SnAgSbTe₃ in P2₁/m / r2SCAN+rVV10 / occupied Sb 5s band center relative to the valence band maximum -8.97 eV / per-atom electron population of the occupied Sb(5p) states 2.8 / per-atom electron population of the occupied Te(5s) states 1.8 / occupied Te 5s band center relative to the valence band maximum -11.18 eV / per-atom electron population of the occupied Te(5p) states 4.4 / occupied Te 5p band center relative to the valence band maximum -2.65 eV
lithium cadmium oxide Li₂Cd₂O₃ in C2/m / DFT-HSE06 / calculated energy gap 1.64 eV
barium silver nitride Ba₆AgN₃ in P2₁/m / r2SCAN+rVV10 / per-atom electron population of the occupied Ag(4d) states 9.9 / occupied Ag 4d band center relative to the Fermi level -5.15 eV / per-atom electron population of the occupied Ba(5p) states 5.9 / occupied Ba 5p band center relative to the Fermi level -13.84 eV / per-atom electron population of the occupied N(2p) states 4.7 / occupied N 2p band center relative to the Fermi level -1.95 eV
calcium zinc bismuth arsenide Ca₂ZnBiAs in P2₁/m / r2SCAN+rVV10 / bulk-to-shear modulus ratio 1.89 / P-wave velocity V_P 3.43 km/s / shear wave velocity 1.91 km/s / Debye velocity 2.13 km/s / Θ_D 209 K / κ_ph,min 0.44 W/mK
intermetallic Sc₆Mg₅Ag in Cmmm / DFT-r2SCAN / mean atomic volume 22.6 Å³/atom
C₁₈H₁₆B₂F₈N₄ in P1̄ / r2SCAN with spin–orbit coupling / band gap E_g including spin-orbit coupling (r2SCAN) 2.21 eV
RbHoS2 in R-3m / r2SCAN+rVV10 / C11 97.9 GPa / C12 26.1 GPa / C13 28.5 GPa / C33 89.8 GPa / C44 31.4 GPa / C14 12.0 GPa
silver cobalt fluoride Ag₂CoF₆ in P2₁/c / r2SCAN+U / avg. spin mag. moment per Ag (own + induced) 0.50 μ_B / avg. spin mag. moment per Co (own + induced) 4 μ_B
La2MgIr3P4 in P-4m2 / DFT-r2SCAN / per-atom electron population of the occupied P(3p) states 3.6 / occupied P 3p band center relative to the Fermi level -4.51 eV
Sn in P6₃/mmc / DFT-r2SCAN / CIE 1976 lightness 95 / CIE 1976 a* coordinate 0.00 / yellowness (b*) -1 / chroma (C*_ab) 1
IrSbSe₄ in C2/m / r2SCAN+rVV10 / m_h at 9° to the (100) plane normal 0.22 m0 / effective mass of holes at 9° to the c-axis 1.4 m0 / hole effective mass along [010] 2.6 m0
intermetallic AgAu₅Sn in C2/c / DFT-r2SCAN / shortest Au–Au distance 2.76 Å / nearest-neighbour bond length d(Au–Sn) 2.78 Å / nearest-neighbour bond length d(Ag–Au) 2.85 Å
Nb2Ru4Zn3 in P-3m1 / DFT-r2SCAN / resistivity–mean free path product along the worst axis 38.4 ×10⁻¹⁶ Ω m²
intermetallic Ca₅InAl₅ in P6̄m2 / DFT-r2SCAN / C11 89.2 GPa / C12 22.8 GPa / C13 20.5 GPa / C33 89.8 GPa / C44 17.5 GPa
potassium silver copper selenide KAg₂CuSe₂ in C2/m / DFT-r2SCAN / hull distance 27 meV per atom / cohesive energy per atom 3.09 eV atom⁻¹ / theoretical density 5.81 g cm⁻³
Sc₆AsSe₃S₂ in C2/m / DFT-r2SCAN / absorptive part of the interband relative permittivity at 0.5 eV 41 / absorptive part of the interband relative permittivity at 0.75 eV 12 / absorptive part of the interband relative permittivity at 1 eV 13 / absorptive part of the interband relative permittivity at 1.25 eV 19 / absorptive part of the interband relative permittivity at 1.5 eV 8.6 / absorptive part of the interband relative permittivity at 2 eV 4.0